Ti5Nb3CN7 in Cm, #8 / r2SCAN / lattice constant a 6.081 Å / lattice constant b 8.648 Å / lattice constant c 6.116 Å